{"compound": "wurtzite-type Al0.75Sc0.25N with gallium substituted on 8.33% of the cation sites", "system": "(0001) film, -2% biaxial strain, one Al32Sc12Ga4N48 SQS", "method": "r2SCAN+rVV10", "remark": "not checked against measurements", "static permittivity perpendicular to c (at fixed strain)": 8.98, "static permittivity along c (at fixed strain)": 11.00}
{"compound": "Mg and Zr co-doped wurtzite GaN (25% and 25% of cation sites, respectively)", "system": "stress-free, Ga24Mg12Zr12N48 SQS supercell, one configuration", "method": "r2SCAN+rVV10", "remark": "not checked against measurements", "static permittivity perpendicular to c (at fixed strain)": 11.01, "static permittivity along c (at fixed strain)": 15.73}